Computed values

ScInGa2Al4O12 (space group Pm) / vdW-DF-cx / m_e* 0.36 m_0
(11-20)-oriented Ga2PSb surface (space group P3m1), 6.1 Å thin film / DFT-PBE / IP 4.88 eV
LiMgPtSn (space group F-43m) / TPSS / N(E) within ~0.4 eV of E_F 0.258 states/eV per atom
(11-20)-oriented YAgF4 surface (space group R-3m), 4.0 Å thin film / SevenNet-l3i5 (machine-learned potential) / specific surface energy 0.25 J/m2
Nb4C3N (space group Fmm2), neutral C vacancy (site 2 of 2), 24-atom cell, from the pure elements / DFT-PBE / ΔE_f 0.95 eV
(110)-oriented CsRbFCl surface (space group P4mm), 9.5 Å thin film / DFT (LDA) / electron affinity 1.30 eV
Co3Pt2Ni3 (space group P4mm), zinc-for-cobalt substitution (Zn_Co) (next to 4 Co, 4 Ni and 4 Pt), 8.33% Zn doping / DFT-r2SCAN / N(E) within ~0.4 eV of E_F 0.913 states/eV per atom / spin polarisation near the Fermi level -67.80 % / total spin magnetic moment of the cell 33.32 μB / largest local spin magnetic moment μ_spin 2.061 μB
H2ZnO2 (space group P-3m1), isolated sheet, 4L / PBEsol+D3(BJ)+U / IP 4.00 eV
(10-10)-oriented wurtzite zinc selenide surface, 3.5 Å thin film / DFT-r2SCAN / electron affinity 3.16 eV [observed: ZnSe (F-43m): electron affinity 4.09 eV (approximate value)]
(010)-oriented TiMoPt2Ni2 surface (space group Cm), 6.8 Å thin film / DFT-PBEsol / work function Φ 4.55 eV
(100)-oriented AlB2N2P surface (space group Imm2), 4.0 Å thin film / DFT-PBEsol / N(E) within ~0.2 eV of E_F 0.229 states/eV per atom
SrLaBi (space group I4/mmm) / DFT-PBE / a-axis lattice constant 4.894 Å / unit-cell parameter c 18.52 Å / density 6.523 g/cm^3 / mean nearest-neighbour distance 3.479 Å / shortest interatomic distance d_min 3.461 Å
HfZrC (space group Pmn21), tungsten-for-hafnium substitution (W_Hf), 1 of 8 replaced / DFT (LDA) / substitution energy 0.65 eV
SnGeBi4Te8 (space group C2/m), isolated sheet, 1-layer slab / DFT (LDA) / electron affinity 4.28 eV
(100)-oriented In3PAs2 surface (space group Imm2), 8.5 Å thin film / PW91 / electron affinity 3.92 eV
CsLiBr2 (space group P4/nmm) / DFT-PBE / E_f -1.76 eV/atom